First-principles data

With DFT-PBEsol, we obtain for tetragonal Nb4 W1 in I4/m (+1.5% biaxial strain in (001), no Poisson relaxation) a mean nearest-neighbour (NN) spacing of 2.803 Å, a distance from niobium to the closest atom in its first coordination shell of 2.798 Å and a maximum distance from Nb to its first-shell neighbors of 3.352 Å. With DFT-r2SCAN, we obtain for trigonal Hf1 O1 Ti1 in P3m1 (in the HfZrO lattice) a mean nearest-neighbour (NN) spacing of 2.318 Å and a mean bond length between the Ti site and its 3 nearest neighbours of 2.302 Å. Calculations on orthorhombic Ag1 K1 Se4 Ta1 Tl1 in I222 (in the KTlInTaSe₄ lattice) with DFT-r2SCAN yield a mean nearest-neighbour (NN) spacing of 2.734 Å and a mean bond length between the Ag site and its 4 nearest neighbours of 3.074 Å. Calculations on C15 NdIr₂ with DFT-PBEsol yield a mean nearest-neighbour (NN) spacing of 2.817 Å, a cell parameter a of 7.535 Å and an average nearest-neighbor distance around Ir (CN = 6) of 2.664 Å. As measured, it has a = 7.605 Å (C15 Cu2Mg type). With DFT-PBEsol, we obtain for rhombohedral Ca1 La2 O6 Ti1 in R3 (in the CaLa₂HfO₆ lattice) a mean nearest-neighbour (NN) spacing of 2.114 Å and a mean bond length between the Ti site and its 6 nearest neighbours of 2.016 Å. With DFT-r2SCAN, we obtain for orthorhombic Si2 Ta3 Ti1 in Fmm2 (+1.5% biaxial strain in (001), no Poisson relaxation) a mean nearest-neighbour (NN) spacing of 2.615 Å, a distance from titanium to the closest atom in its first coordination shell of 2.656 Å and a maximum distance from Ti to its first-shell neighbors of 3.341 Å. Calculations on Hg5Se2Te3 in R3m (on the lattice of Cd5Se2Te3) with DFT-r2SCAN yield a mean nearest-neighbour (NN) spacing of 2.743 Å and a mean bond length between the Hg site and its 4 nearest neighbours of 2.769 Å. Calculations on monoclinic Hf2 N2 V1 Zr1 in Pm (in the Hf₂TiVN₂ lattice) with DFT-r2SCAN yield a mean nearest-neighbour (NN) spacing of 2.102 Å and a mean bond length between the Zr site and its 3 nearest neighbours of 2.179 Å. With DFT-r2SCAN, we obtain for zinc-blende silicon carbide ([110]–[001] shear strain: +1.5%) a mean nearest-neighbour (NN) spacing of 1.877 Å, a distance from carbon to the closest atom in its first coordination shell of 1.877 Å and a maximum distance from C to its first-shell neighbors of 1.895 Å. With DFT-PBEsol, we obtain for monoclinic Ca1 I4 Tl2 in C2/m (-3.6% axial strain along [010] at fixed cross-section) a mean nearest-neighbour (NN) spacing of 3.138 Å and a distance from iodine to the closest atom in its first coordination shell of 3.063 Å. With DFT-r2SCAN, we obtain for trigonal Ge1 Si4 Sn1 in P3m1 (+1.6% axial strain along [0001] at fixed cross-section) a mean nearest-neighbour (NN) spacing of 2.428 Å, a distance from silicon to the closest atom in its first coordination shell of 2.367 Å and a maximum distance from Si to its first-shell neighbors of 2.631 Å. With DFT-r2SCAN, we obtain for cubic Ba2 Ga1 O6 V1 in Fm3̄m (in the Ba₂GaTaO₆ lattice) a mean nearest-neighbour (NN) spacing of 2.139 Å and a mean bond length between the V site and its 6 nearest neighbours of 1.941 Å. Calculations on Mg2Hg3Se3Te2 in R3m (+3% biaxial strain in the (0001) plane, other dimensions held) with DFT-r2SCAN yield a mean nearest-neighbour (NN) spacing of 2.710 Å, a distance from selenium to the closest atom in its first coordination shell of 2.600 Å and a maximum distance from Se to its first-shell neighbors of 2.770 Å. With DFT-r2SCAN, we obtain for cubic Mg1 Rh1 Ru1 Ti1 in F4̄3m (in the TiRuRhIn lattice) a mean nearest-neighbour (NN) spacing of 2.712 Å and a mean bond length between the Mg site and its 8 nearest neighbours of 2.712 Å. With DFT-r2SCAN, we obtain for tetragonal C1 In2 Sc4 in I4/mmm (in the Sc₄In₂O lattice) a mean nearest-neighbour (NN) spacing of 2.490 Å and a mean bond length between the C site and its 6 nearest neighbours of 2.248 Å. Calculations on orthorhombic Cu1 Rh2 V1 in Ama2 (in the VRh₂Pt lattice) with DFT-r2SCAN yield a mean nearest-neighbour (NN) spacing of 2.623 Å and a mean bond length between the Cu site and its 12 nearest neighbours of 2.685 Å. With DFT-r2SCAN, we obtain for tetragonal Ag1 La2 Pt1 in P4/mmm (in the Y₂PtAg lattice) a mean nearest-neighbour (NN) spacing of 3.049 Å and a mean bond length between the La site and its 14 nearest neighbours of 3.281 Å. With r2SCAN+D3(BJ), we obtain for monoclinic zirconium triselenide in P2₁/m (+3% biaxial strain in (001), no Poisson relaxation) a mean nearest-neighbour (NN) spacing of 2.545 Å, a distance from zirconium to the closest atom in its first coordination shell of 2.749 Å and a maximum distance from Zr to its first-shell neighbors of 2.954 Å. Calculations on monoclinic Ag1 Ca1 La1 Se3 in P2₁/m (in the CaLaAgTe₃ lattice) with DFT-r2SCAN yield a mean nearest-neighbour (NN) spacing of 2.928 Å and an average distance from the Se site to its first coordination shell of 3.079 Å. With DFT-HSE06, we obtain for orthorhombic Ba1 O3 Pb2 in Imma (in the BaSn₂O₃ lattice) a mean nearest-neighbour (NN) spacing of 2.245 Å and a mean bond length between the Pb site and its 3 nearest neighbours of 2.181 Å. Calculations on tetragonal Cu1 F1 Se1 Sr1 in P4/nmm (+2% axial strain along [110] at fixed cross-section) with DFT-HSE06 yield a mean nearest-neighbour (NN) spacing of 2.518 Å, a distance from fluorine to the closest atom in its first coordination shell of 2.494 Å and a maximum distance from F to its first-shell neighbors of 2.494 Å. Calculations on orthorhombic Al1 Ga1 Se2 in Pnma (in the GaAlTe₂ lattice) with DFT-r2SCAN yield a mean nearest-neighbour (NN) spacing of 2.557 Å and an average distance from the Se site to its first coordination shell of 2.610 Å. With DFT-r2SCAN, we obtain for CdHg5S4Te2 in P3m1 (+3% uniaxial strain along [11-20], other dimensions held) a mean nearest-neighbour (NN) spacing of 2.642 Å, a distance from mercury to the closest atom in its first coordination shell of 2.569 Å and a maximum distance from Hg to its first-shell neighbors of 2.878 Å. Calculations on moncheite (platinum ditelluride) ([11̄00]–[112̄0] shear strain: +0.75%) with DFT-r2SCAN yield a mean nearest-neighbour (NN) spacing of 2.703 Å, a distance from platinum to the closest atom in its first coordination shell of 2.703 Å and a maximum distance from Pt to its first-shell neighbors of 2.710 Å.